Calculated properties

With r2SCAN+rVV10, we obtain for Cs3SbSe4 (R3c) a net moment of 0.00 μB/atom.